First-principles data

r2SCAN+rVV10 with HSE06 band edges gives a Pb₂O₃(100) (P2₁/c)/GaAs(110) (F-43m) stack a VBO (film relative to the substrate) of -0.753 eV and a CBO (film relative to the substrate) of -0.0708 eV.
r2SCAN+rVV10 with HSE06 band edges predicts that Zr₅Te₆(10-10) (P-3m1) on top of YCuO₂(10-10) (P6₃/mmc) (remark: this method failed a lab check: a barrier's change between two metals on one substrate) has an electron Schottky barrier of 1.33 eV and a hole Schottky barrier of 2.60 eV.
r2SCAN+rVV10 gives an Ag(100) (Fm-3m)/Ca₄Bi₂O(001) (I4/mmm) stack (remark: this method failed a lab check: work of separation) a work per unit area to separate the interface into two free surfaces of 1.06 J m⁻².
r2SCAN+rVV10 predicts that a RuP₂(001) (Pnnm)/MoSe₂(0001) (P6₃/mmc) stack, fit 2 has a work per unit area to separate the interface into two free surfaces of 0.753 J m⁻², a minimum atom–atom distance between film and substrate of 2.54 Å and an interface dipole (ID) of 0.274 eV.
r2SCAN+rVV10 with HSE06 band edges predicts that a RbTbSe₂(10-14) (R-3m)/BaTiO₃(210) (P4mm) stack (remark: 4f levels left out) has a VBO (film relative to the substrate) of 2.11 eV and a CBO (film relative to the substrate) of 1.37 eV.
r2SCAN+rVV10 with HSE06 band edges predicts that ZrNCl/WSi₂N₄ bilayer (remark: this method failed a lab check: barrier for holes) has a VBO (bottom layer relative to the top layer) of 1.77 eV.
r2SCAN+rVV10 predicts that TiN(001) on MoC(10−10) (tungsten carbide structure) has a reversible work per unit area to separate the interface into two free surfaces of 2.51 J m⁻², an effective work of adhesion min(W_sep, 2γ_metal) of 2.51 J m⁻², a wetting angle of 66.0 deg and an interface distance d_int of 2.09 Å.
r2SCAN+rVV10 gives Fdd2 PtF4(110) on P63/mmc MoS2(0001), fit 2 a work per unit area to separate the interface into two free surfaces of 0.352 J m⁻², a minimum atom–atom distance between film and substrate of 2.75 Å and an interface dipole (ID) of 2.65 eV.
r2SCAN gives Mn2Fe3Ga3 (Cm) a mass density of 7.69 g cm⁻³, an energy relative to competing phases of 72 meV atom⁻¹, a cohesive energy E_c of 3.73 eV atom⁻¹ and a total DOS at the Fermi energy of 0.52 per eV per atom.
r2SCAN+rVV10 with HSE06 band edges predicts that a Hf₂N₂S(01-11) (P-3m1)/TiO₂(100) (P4₂/mnm) stack has a VBO (film relative to the substrate) of 2.67 eV and a CBO (film relative to the substrate) of 1.04 eV.
r2SCAN+rVV10 with HSE06 band edges predicts that a ZrO₂(001) (P4₂/nmc)/Ca₂Ta₂O₇(100) (Fd-3m) stack has a VBO (film relative to the substrate) of -3.23 eV and a CBO (film relative to the substrate) of -1.25 eV.
r2SCAN+rVV10 predicts that a PbSe(100) (Fm-3m)/NiO(100) (Fm-3m) stack has a work per unit area to separate the interface into two free surfaces of 0.939 J m⁻², a minimum atom–atom distance between film and substrate of 2.76 Å and an interface dipole (ID) of -0.550 eV.